DFT results

corundum (Al₂O₃), Zr-Si pair (Zr(Al)–Si(Al)), charge -1, spin 1/2, about C1 symmetry, nucleus: Zr with 6 O at 2.10 to 2.23 Å, part of the defect and with the most spin / DD-PBE0 on HSE06 geometries (remark: hardly checked against measurements for such a metal; this charge is never the stable one; the orbital term is left out, and may be large; the isotropic part lacks core polarization) / ⁹¹Zr anisotropic hyperfine coupling constant b (A∥ = a + 2b) -20.3 MHz
amorphous In2O3, O atom (bonded to 4 In; 3.54 Å from the defect) at interstitial H (charge +1; as a hydroxyl; nearest metals In at 2.5 Å, In at 2.6 Å, In at 2.7 Å, In at 2.8 Å and In at 3.0 Å) / r²SCAN (remark: not checked against measurements; a learned potential made the glass; without the cell's charged background, about 0.2 eV higher per unit of positive charge; with the core hole its sign may differ) / O 1s binding energy shift without final-state effects, relative to the O average in the defect-free film 0.77 eV / initial-state oxygen 1s core-electron binding energy minus that of the same atom without the defect 0.26 eV
cubic Sc₂O₃ (Ia3̄, cubic), Zr substitutional on Sc (Zr(Sc)), charge +1, on the Sc site with 6 O at 2.08 to 2.16 Å, atom: O with 1 Zr at 2.08 Å and 3 Sc at 2.12 to 2.20 Å, 2.1 Å from the defect / HSE06 ΔSCF on r2SCAN geometries (remark: such values missed their lab check) / O 1s binding energy shift with respect to the pristine bulk 0.65 eV
reaction Ni(CH2CHCH2)(Cp)* → Ni(Cp)* + CH2CHCH2* on Ni/Si-terminated NiSi(111) precovered with 3.5 CH3 per nm², 1.16 nm² cell / harmonic transition-state theory on r2SCAN+rVV10//rev-vdW-DF2 (remark: the same calculation in rev-vdW-DF2 missed its lab check on clean surfaces' barriers; the layer rearranges into a higher form than its reference, and a lower one may exist; DFT didn't follow the whole path; may be too fast, as any rise to the separated fragments isn't counted) / log10(kf/s⁻¹) at 200 °C 7.7 / log10(kf/s⁻¹) at 300 °C 8.7 / log10(kf/s⁻¹) at 400 °C 9.4 / log10 of the unblocked reaction probability per gas-surface encounter at 300 °C (no blocking by the layer) -0.1
YAG (Y₃Al₅O₁₂) (Ia3̄d, cubic), Pb substitutional on Al (Pb(Al)), on the 16a site with 6 O neighbours at a mean 1.92 Å / r2SCAN with HSE06 band edges (remark: this method missed its lab check) / highest stable charge state 1 e / minimum stable charge state -1 e
quartz-type GeO₂, vacancy-F pair (Va(O)–F(O)), charge 0, spin 1/2, about C1 symmetry, nucleus: O with 2 Ge at 1.73 to 1.78 Å, 1.78 Å from the atom with the most spin, the lower in isotropic coupling's size of 2 such / HSE (remark: this charge is never the stable one) / ¹⁷O Fermi contact term -28.2 MHz / anisotropic ¹⁷O hyperfine coupling constant b (A∥ = a + 2b) -8.15 MHz / e²qQ/h for ¹⁷O -7.40 MHz / asymmetry of the EFG tensor 0.59 / spin density integrated over the atom's Voronoi cell 0.045 electrons / PAW-sphere s spin population of the atom 0.003 electrons
the reaction cyclo[CH(O)CH2CH2CHCHCH2CH2CH]* + O* → cyclo[CCH(O)CH2CH2CHCHCH2CH2]* + OH* on Rh(100) / RPBE//rev-vdW-DF2 / E_act vs. separately adsorbed reactants 0.83 eV
O adatom on Ru(101̄0), the most weakly bound atom of an adsorbed layer of 14.4 O atoms/nm² (10 per cell), with the others left on the surface, most stable site / rev-vdW-DF2 (remark: metastable, as a structure with a displaced host atom lies lower) / frequency ν of the softest of the three localized O modes with the host held fixed 440 1/cm / intermediate frequency among the three frozen-host vibrational modes of the oxygen atom 568 1/cm / ν_max(O) (highest of 3 modes, fixed host) 761 1/cm